Calculated properties

compound; space group; functional; N(EF) [per eV per atom]
Zn5LiF12; Cmmm; DFT (r2SCAN); 0.30
Ga3In4Sr; P4/mmm; DFT (r2SCAN); 0.29
Ce2PbH2; I4/mmm; DFT (r2SCAN); 0.23
IrHg3K2O6; C2/m; DFT (r2SCAN); 0.087